Calculated properties

Formula & Symmetry & Functional & Energy of formation [eV per atom] \\
\hline
SrPdSb2O6 & R3, rhombohedral & rSCAN & -1.37 \\